At the r2SCAN level, BeRb2F4(0 0 1) surface [Pnma, orthorhombic] (top layer Rb, then 2 F) shows an outer atoms move out from slab middle (Rb) of -0.06 Å.
At the r2SCAN level, α-ThSi2-type LaGe2(1 0 5) surface [I41/amd, tetragonal] (top layer Ge, then La, Ge and Ge) shows an outer atoms move out from slab middle (Ge) of -0.20 Å.
According to r2SCAN, the (201) surface of InNb2O6 [C2/m] (ending in O over O and InNb2O2) has an outer atoms move out from slab middle (O) of -0.06 Å.
At the r2SCAN level, Ca5P8(1 0 -1) surface [C2/m, monoclinic] (top layer P, then P and Ca5P4) shows an outer atoms move out from slab middle (P) of -0.63 Å.
At the r2SCAN level, the (010) surface of Ca6Zn2O [P21/c] (ending in Ca over Ca and Zn) shows an outer atoms move out from slab middle (Ca) of -0.30 Å.
According to r2SCAN, Pt5Fe(1 3 1) surface [Cmmm, orthorhombic] (top layer Pt5Fe, then Pt5Fe) has an outer atoms move out from slab middle (Pt) of -0.01 Å and an outer atoms move out from slab middle (Fe) of -0.10 Å.
At the r2SCAN level, the (110) surface of NdOs4B4 [P42/n] (ending in half a plane of Nd over B) shows an outer atoms move out from slab middle (Nd) of -0.25 Å.
At the r2SCAN+rVV10 level, Zr2Ba3Se7(0 0 1) surface [I4/mmm, tetragonal] (top layer Se, then Ba) shows an outer atoms move out from slab middle (Se) of 0.02 Å.
At the r2SCAN level, RhScSi(0 0 1) surface [Pnma, orthorhombic] (top layer Sc, then Si) shows an outer atoms move out from slab middle (Sc) of -0.20 Å.
According to r2SCAN+rVV10, SnI2(0 0 1) surface [C2/m, monoclinic] (top layer half a layer of Sn, then I) has an outer atoms move out from slab middle (Sn) of -0.20 Å.
At the r2SCAN level, Al8NiSc2(1 1 3) surface [P4/mmm, tetragonal] (top layer 2 Al, then ScAl) shows an outer atoms move out from slab middle (Al) of 0.08 Å.
According to r2SCAN, Zn2SiO5(0 1 0) surface [Imm2, orthorhombic] (top layer 2 O, then 2 Zn) has an outer atoms move out from slab middle (O) of 0.00 Å.
According to r2SCAN, OsTm3(0 0 1) surface [Pnma, orthorhombic] (top layer Os, then Tm) has an outer atoms move out from slab middle (Os) of -0.66 Å.
At the r2SCAN level, PdAs2O6(0001) surface [P-31m, trigonal] (top layer half a layer of Pd, then 3 O) shows an outer atoms move out from slab middle (Pd) of -0.42 Å.
At the r2SCAN level, Li2KBO3(0 1 1) surface [Pnma, orthorhombic] (top layer Li, then K) shows an outer atoms move out from slab middle (Li) of -0.47 Å.
According to r2SCAN, Rh2CrSe4(0 0 1) surface [C2/m, monoclinic] (top layer half a layer of Se, then half a layer of Cr, half a layer of Se and Rh) has an outer atoms move out from slab middle (Se) of -0.05 Å.